First-principles data

With DFT-r2SCAN, we obtain for Pd<sub>4</sub>Pt<sub>15</sub>Ag (P4/mmm) a cell volume per atom of 15.2 Å³/atom.
Calculations on VRuIr2 (P4/mmm) with DFT-r2SCAN yield a mean Bader charge on vanadium atoms of 1.35 e, a mean Bader charge on ruthenium atoms of -0.06 e and a mean Bader charge on iridium atoms of -0.65 e.
Calculations on AuSb2Se (Pmmm) with DFT-r2SCAN yield a reflectance at 450 nm of 75 %, a reflectance at 550 nm of 73 %, a reflectance at 633 nm of 69 % and a reflectance at 650 nm of 69 %.
Calculations on Y<sub>6</sub>Si<sub>2</sub>SbTe<sub>3</sub> (C2/m) with r²SCAN+rVV10 yield a C<sub>abs</sub>/V of a small sphere in water (400–700 nm) of 14 μm²/μm³ and a C<sub>abs</sub>/V of a small sphere in water (700–1350 nm) of 4.1 μm²/μm³.